First-principles data

LiNbO3-type lithium tantalate (11-20) surface, slab thickness = 7.7 Å; PBEsol; ⟨dNN⟩: 1.899 Å; distance between the top and bottom atomic planes of the slab: 7.665 Å; smallest interatomic separation: 1.786 Å
Fe2O3 in R-3c, (10-11) surface, 7.8 Å film; PBEsol; ⟨dNN⟩: 1.822 Å; distance between the top and bottom atomic planes of the slab: 7.409 Å; smallest interatomic separation: 1.753 Å
ordered InSe0.5S0.5 in #164, 2D slab, 4L; PBE+D3(BJ); ⟨dNN⟩: 2.598 Å; thickness between the outermost atoms: 29.85 Å; mean interlayer distance: 8.162 Å
Zr2PtCu, thin (110)-oriented layer, ≈9 Å thick, Cu → Ag substitution at the outermost Cu sites; PBEsol; ⟨dNN⟩: 2.769 Å; thickness between the outermost atoms: 7.393 Å; shortest interatomic distance between a substituted site and the remainder of the film: 2.857 Å
tetragonal YBa2Cu3O6 (101) surface, slab thickness = 3.7 Å; PBE; ⟨dNN⟩: 2.019 Å; distance between the top and bottom atomic planes of the slab: 2.476 Å; smallest interatomic separation: 1.757 Å
CoCuSi2 (100) surface in #31, slab thickness = 6.8 Å; PBE; ⟨dNN⟩: 2.264 Å; distance between the top and bottom atomic planes of the slab: 5.106 Å; smallest interatomic separation: 2.220 Å
In2NP (11-20) surface in #156, slab thickness = 9.5 Å; PBEsol; ⟨dNN⟩: 2.222 Å; distance between the top and bottom atomic planes of the slab: 8.720 Å; smallest interatomic separation: 2.059 Å
rock-salt strontium oxide (001) surface in #225, slab thickness = 13.0 Å; PBE; ⟨dNN⟩: 2.542 Å; distance between the top and bottom atomic planes of the slab: 10.35 Å; smallest interatomic separation: 2.510 Å
AlBSb2 (11-20) surface in #160, slab thickness = 4.0 Å; r2SCAN; ⟨dNN⟩: 2.312 Å; distance between the top and bottom atomic planes of the slab: 2.933 Å; smallest interatomic separation: 2.189 Å
ordered Mg0.2Zn0.8O (100) surface in #82, slab thickness = 3.6 Å; PBEsol; ⟨dNN⟩: 1.824 Å; distance between the top and bottom atomic planes of the slab: 2.273 Å; smallest interatomic separation: 1.808 Å
NiCuAl (11-20) surface in #156, slab thickness = 4.0 Å; PBE; ⟨dNN⟩: 2.433 Å; distance between the top and bottom atomic planes of the slab: 2.939 Å; smallest interatomic separation: 2.373 Å
TaAg (001) surface in #129, slab thickness = 6.0 Å; r2SCAN; ⟨dNN⟩: 2.829 Å; distance between the top and bottom atomic planes of the slab: 4.477 Å; smallest interatomic separation: 2.822 Å
rock-salt lanthanum monoselenide (001) surface in #225, slab thickness = 12.2 Å; PBE; ⟨dNN⟩: 2.997 Å; distance between the top and bottom atomic planes of the slab: 9.484 Å; smallest interatomic separation: 2.932 Å
CoNiSi2 (010) surface in #31, slab thickness = 5.1 Å; LDA; ⟨dNN⟩: 2.239 Å; distance between the top and bottom atomic planes of the slab: 4.264 Å; smallest interatomic separation: 2.232 Å
zinc-blende mercury selenide (110) surface in #216, slab thickness = 8.9 Å; PBE; ⟨dNN⟩: 2.627 Å; distance between the top and bottom atomic planes of the slab: 7.104 Å; smallest interatomic separation: 2.627 Å
Ruddlesden-Popper Ba2PbO4 in I4/mmm, (001) surface, 19.9 Å film; PBEsol; ⟨dNN⟩: 2.289 Å; distance between the top and bottom atomic planes of the slab: 17.46 Å; smallest interatomic separation: 2.121 Å
Y2AlSi2 (100) surface in #71, slab thickness = 12.2 Å; PBE; ⟨dNN⟩: 2.679 Å; distance between the top and bottom atomic planes of the slab: 10.29 Å; smallest interatomic separation: 2.409 Å
InGaNAs, (11-20) film, about 7 Å thick (on the ordered crystal's own axes), with Sb for the outermost As; PBE; ⟨dNN⟩: 2.190 Å; thickness between the outermost atoms: 7.475 Å; shortest interatomic distance between a substituted site and the remainder of the film: 2.776 Å
AuSe in C2/m, (010) surface, 7.5 Å film; PBEsol; ⟨dNN⟩: 2.477 Å; distance between the top and bottom atomic planes of the slab: 5.397 Å; smallest interatomic separation: 2.419 Å
Al2GaP2As (11-20) surface in #156, slab thickness = 5.9 Å; PBE; ⟨dNN⟩: 2.376 Å; distance between the top and bottom atomic planes of the slab: 4.592 Å; smallest interatomic separation: 2.332 Å
BeNi3Al2 (010) surface in #65, slab thickness = 6.0 Å; PBE; ⟨dNN⟩: 2.344 Å; distance between the top and bottom atomic planes of the slab: 4.176 Å; smallest interatomic separation: 2.232 Å
CoNiSi4 in I41/amd, (110) surface, 3.8 Å film; PBEsol; ⟨dNN⟩: 2.285 Å; distance between the top and bottom atomic planes of the slab: 2.067 Å; smallest interatomic separation: 2.272 Å
Ba2SnPbO6 (100) surface in #87, slab thickness = 8.9 Å; r2SCAN; ⟨dNN⟩: 2.154 Å; distance between the top and bottom atomic planes of the slab: 8.315 Å; smallest interatomic separation: 1.945 Å
Hf4Zr2Se7S5, 2D slab; PBEsol; ⟨dNN⟩: 2.572 Å; thickness between the outermost atoms: 3.220 Å; unit cell dimension a: 7.353 Å; unit cell dimension b: 9.699 Å; avg. distance from S to its 3 NNs: 2.529 Å; avg. distance from Se to its 3 NNs: 2.666 Å